DFT results

When N2 adsorbed on the amorphous SiO2 surface carrying 4.1 OH per square nanometre (coverage 0.69 per nm², intact) is calculated with rev-vdW-DF2//r2SCAN+rVV10 (remark: the same calculation in r2SCAN+rVV10 missed its lab check; one small patch, and a learned potential made the glass; the surface is metastable, as it has a lower form), the adsorption energy (negative if bound) is -0.22 eV.